Simulation summary

| Compound | Symmetry | System | Method | Result | expt. |
|---|---|---|---|---|---|
| In4As3Sb | Amm2 | Sn_As (site 2 of 2), 8.33% Sn | PBEsol | unit-cell parameter a 4.406 Å; unit cell dimension b 8.740 Å; unit-cell parameter c 12.54 Å; average distance from the dopant site to its 4 nearest neighbors 2.784 Å; relative change in volume per atom 1.210 % | - |
| WN | P63mc | - | PBE | unit-cell parameter a 2.915 Å; unit-cell parameter c 6.448 Å; ρ 13.85 g/cm3; average nearest-neighbor distance ⟨dNN⟩ 2.002 Å; minimum interatomic distance 2.002 Å | WN (hexagonal, P-6m2): density = 15940 kg/m³, or 15.94 g/cm³ |
| InVC2 | Cm | Hf_In, under +1.5% of biaxial strain in the (11-20) plane (on the ordered crystal's own axes), 11.1% Hf | PBEsol | unit-cell parameter a 5.984 Å; unit cell dimension b 3.344 Å; unit-cell parameter c 5.863 Å; average distance from the dopant site to its 4 nearest neighbors 2.155 Å; relative change in volume per atom -0.403 % | - |
| Mg17La2 | P6_3/mmc | In_Mg (12-fold site), 1 in 34 | PBE | unit-cell parameter a 10.36 Å; unit-cell parameter c 10.13 Å; average distance from the dopant site to its 12 nearest neighbors 3.249 Å; relative change in volume per atom -0.226 % | - |
| In3PAs2 | I-4m2 | under -1.5% of biaxial strain in the (001) plane | PBEsol | unit-cell parameter a 4.198 Å; unit-cell parameter c 18.25 Å | - |
| PbSi3Ge4 | Amm2 | Fe_Pb, 1 in 4 | PBE | unit-cell parameter a 3.985 Å; unit cell dimension b 8.170 Å; unit-cell parameter c 11.64 Å; average distance from the dopant site to its 4 nearest neighbors 2.367 Å; relative change in volume per atom -3.177 % | - |
| TaNb2N3 | P-6m2 | - | PBEsol | unit-cell parameter a 2.931 Å; unit-cell parameter c 8.587 Å | - |
| Ni3Al4 | C2/m | - | PBE | unit-cell parameter a 11.40 Å; unit cell dimension b 3.885 Å; unit-cell parameter c 4.809 Å; ρ 4.650 g/cm3; average nearest-neighbor distance ⟨dNN⟩ 2.420 Å; β (conventional cell) 107.8 deg | - |
| Al2NP | P3m1 | Pb_Al (3-fold site), 1 in 18 | PBE | unit-cell parameter a 3.520 Å; unit-cell parameter c 5.875 Å; average distance from the dopant site to its 3 nearest neighbors 2.587 Å; relative change in volume per atom 3.356 % | - |
| Cd2ZnS3 | P3m1 | - | r²SCAN | unit-cell parameter a 4.029 Å; unit-cell parameter c 9.993 Å | - |
| hexagonal La2O3 | P-3m1 | Zr substituting for La, 1 in 12 | r²SCAN | unit-cell parameter a 3.903 Å; unit-cell parameter c 6.049 Å; average distance from the dopant site to its 7 nearest neighbors 2.271 Å; relative change in volume per atom -2.554 % | - |
| HfTiSi2 | P2_1/m | Sc_Hf, under -0.8% of biaxial strain in the (001) plane (on the ordered crystal's own axes), 12.5% Sc | PBEsol | unit-cell parameter a 5.057 Å; unit cell dimension b 3.655 Å; unit-cell parameter c 6.738 Å; average distance from the dopant site to its 7 nearest neighbors 2.682 Å; relative change in volume per atom 0.251 % | - |
| HfZrO4 | P-4m2 | - | r²SCAN | unit-cell parameter a 3.589 Å; unit-cell parameter c 5.216 Å | - |
| Cu4InAu3Sn4 | P4mm | Pd_Au (site 3 of 3), 1 in 6 | PBE | unit-cell parameter a 4.272 Å; unit-cell parameter c 12.70 Å; average distance from the dopant site to its 10 nearest neighbors 2.859 Å; relative change in volume per atom -1.069 % | - |
| HfTa2C3 | I4/mmm | Zr_Hf, 11.1% Zr | r²SCAN | unit-cell parameter a 3.198 Å; unit-cell parameter c 13.54 Å; average distance from the dopant site to its 6 nearest neighbors 2.287 Å; relative change in volume per atom 0.164 % | - |
| MgZnO2 | P-4m2 | - | PBEsol | unit-cell parameter a 3.251 Å; unit-cell parameter c 4.482 Å | - |